Calculated properties

With r2SCAN+rVV10, we obtain for Sn2VSe5Te (P3m1) a calculated VBM–CBM gap of 0.00 eV. With DFT-r2SCAN, we obtain for Bi2Ag8Sb (C2/m) a calculated VBM–CBM gap of 0.00 eV. With DFT-r2SCAN, we obtain for NiPd2CoFe4 (I4/mmm) (+2.4% biaxial (001) strain at constant perpendicular cell length) a calculated VBM–CBM gap of 0.00 eV. With DFT-PBEsol, we obtain for AlTi3N (Pm-3m) (biaxially strained by +1.5% in the (111) plane) a calculated VBM–CBM gap of 0.00 eV. When unstrained CdSe (phase not stated) is measured, the band gap is 1.74 eV (bulk, direct). Calculations on CdSe (P42/mnm) (+4.5% biaxial strain in the (100) plane) with DFT-PBEsol yield a calculated VBM–CBM gap of 0.44 eV. Calculations on PtSn2NbTe7Se (Pm) (-0.75% strain applied along the [001] axis) with DFT-HSE06 yield a calculated VBM–CBM gap of 0.00 eV. With DFT-r2SCAN, we obtain for Na3Mn2BiO6 (C2/m) (at 10 GPa) a calculated VBM–CBM gap of 1.20 eV. Calculations on antifluorite Rb2O with DFT-r2SCAN yield a calculated VBM–CBM gap of 1.82 eV.